* beta1-NdMg3: DFT-r2SCAN reflectivity at 450 nm 52 %, reflectivity at 550 nm 59 %, reflectivity at 633 nm 53 %, reflectivity at 650 nm 54 %
* ScAuZn (P-6m2): DFT-r2SCAN reflectivity at 450 nm 51 %, reflectivity at 550 nm 48 %, reflectivity at 633 nm 56 %, reflectivity at 650 nm 57 %
* NbS (Pnma, #62): DFT-r2SCAN reflectivity at 450 nm 53 %, reflectivity at 550 nm 49 %, reflectivity at 633 nm 52 %, reflectivity at 650 nm 52 %
* NbNi3Al2 (P4/mmm, #123): DFT-r2SCAN reflectivity at 450 nm 46 %, reflectivity at 550 nm 43 %, reflectivity at 633 nm 41 %, reflectivity at 650 nm 44 %
* La3Ir2Sn4 (C2/m): DFT-r2SCAN reflectivity at 450 nm 46 %, reflectivity at 550 nm 46 %, reflectivity at 633 nm 48 %, reflectivity at 650 nm 49 %
* PdAuAl (P-62m, #189): DFT-r2SCAN reflectivity at 450 nm 62 %, reflectivity at 550 nm 61 %, reflectivity at 633 nm 64 %, reflectivity at 650 nm 63 %
* YPtAl (Pnma): DFT-r2SCAN reflectivity at 450 nm 49 %, reflectivity at 550 nm 49 %, reflectivity at 633 nm 54 %, reflectivity at 650 nm 56 %
* YZr4Ir5 (P4/mmm, #123): DFT-r2SCAN reflectivity at 450 nm 39 %, reflectivity at 550 nm 40 %, reflectivity at 633 nm 49 %, reflectivity at 650 nm 50 %
* SrLaRhO4 (I4mm, #107): DFT-r2SCAN reflectivity at 450 nm 20 %, reflectivity at 550 nm 23 %, reflectivity at 633 nm 24 %, reflectivity at 650 nm 24 %
* selenospinel CuRh2Se4: DFT-r2SCAN reflectivity at 450 nm 53 %, reflectivity at 550 nm 42 %, reflectivity at 633 nm 43 %, reflectivity at 650 nm 44 %
* Ba2Au6GaSi2 (R-3m): DFT-r2SCAN reflectivity at 450 nm 45 %, reflectivity at 550 nm 53 %, reflectivity at 633 nm 54 %, reflectivity at 650 nm 53 %
* Ho3Ni6Ga2 (Im-3m, #229): DFT-r2SCAN reflectivity at 450 nm 52 %, reflectivity at 550 nm 66 %, reflectivity at 633 nm 70 %, reflectivity at 650 nm 70 %
* YPt2Zn3 (Immm): DFT-r2SCAN reflectivity at 450 nm 52 %, reflectivity at 550 nm 54 %, reflectivity at 633 nm 64 %, reflectivity at 650 nm 64 %
* Ti10Sb7 (P-31m): DFT-r2SCAN reflectivity at 450 nm 41 %, reflectivity at 550 nm 45 %, reflectivity at 633 nm 50 %, reflectivity at 650 nm 51 %
* FeCo4 (I4/m, #87): DFT-r2SCAN reflectivity at 450 nm 53 %, reflectivity at 550 nm 47 %, reflectivity at 633 nm 49 %, reflectivity at 650 nm 51 %
* MgCu2Al5 (Immm, #71): DFT-r2SCAN reflectivity at 450 nm 80 %, reflectivity at 550 nm 75 %, reflectivity at 633 nm 74 %, reflectivity at 650 nm 75 %